PET-OMat-S (machine-learned potential) run on CaGa2C2 (110) surface (space group P2/m), 5.1 Å film finished: specific surface energy = 0.23 J/m2
DFT-PBEsol run on Co2Al (11-20) surface (space group P-3m1), 7.9 Å film finished: magnetic moment = 0.72 Bohr magnetons per atom
r²SCAN+SOC run on WC-type tantalum carbide (11-20) surface, 9.1 Å film (remark: doubtful: it includes the strain energy of another functional's geometry) finished: specific surface energy = 2.70 J/m2 [experiment: TaC (phase not stated): mean surface energy 1.29 J/m² (1373 K)]
DFT-r2SCAN run on Au2In3Sn (space group R-3m), cadmium dopant on a gold site (Cd_Au) (next to 5 In and 3 Sn), 25% Cd finished: DOS near EF (about ±0.4 eV) = 0.342 states/eV per atom
DFT-PBEsol run on WMoSi4 (100) surface (space group Cmmm), 6.7 Å film finished: workfunction = 4.33 eV
HSE06@PBE run on Cd2MgSeTe2 (11-20) surface (space group P3m1), 4.5 Å film finished: conduction band minimum below the vacuum level = 3.31 eV
DFT-PBE run on TaVO5 (010) surface (space group P21/m), 3.7 Å film finished: conduction band minimum below the vacuum level = 5.03 eV
DFT (LDA) run on Cs4Ag2SbBi (space group Amm2) (remark: doubtful: it includes the strain energy of another functional's geometry) finished: enthalpy of formation = -0.34 eV atom⁻¹
DFT-PBE run on In2BAs3 (space group P3m1), under +3% of biaxial strain in the (0001) plane (on the ordered crystal's own axes) finished: DOS near EF (about ±0.4 eV) = 0.089 states/eV per atom
MACE-MPA-0+D3(BJ) (machine-learned potential) run on wurtzite copper(I) chloride (10-10) surface (space group P63mc), 6.6 Å film finished: specific surface energy = 0.20 J/m2
DFT-PBE run on rhombohedral BaTiO3 (space group R3m), N substituting for O, 16.7% N finished: net spin magnetic moment per cell = 1 μB, largest local spin magnetic moment μ_spin = 0.536 μB
DFT (LDA) run on WMoO6 (space group Pm), sheet, 2 layers (remark: doubtful) finished: conduction band minimum below the vacuum level = 8.46 eV
DFT-PBE run on GeSi2 (space group Cm) finished: lattice parameter along the a axis = 14.61 Å, unit-cell edge length b = 3.921 Å, cell parameter along the c axis = 9.374 Å
DFT-PBE run on Fe2CoAl (space group P4/mmm), neutral N interstitial, 32-atom cell finished: DOS near EF (about ±0.4 eV) = 0.892 states/eV per atom, spin polarization ratio near the Fermi energy = -52.65 %, net spin magnetic moment per cell = 42.85 μB, largest local spin magnetic moment μ_spin = 2.410 μB
PBE+D3(BJ) run on Al4TeSeS2 (space group P3m1), mercury dopant on an aluminum site (Hg_Al) (site 1 of 4), 1 in 16 finished: energy of substitution = 1.50 eV
HSE06@PBE run on CdZn4O5 (space group Cm) finished: calculated largest energy gap near the Fermi level = 1.679 eV, calculated E_LUMO − E_HOMO = 1.679 eV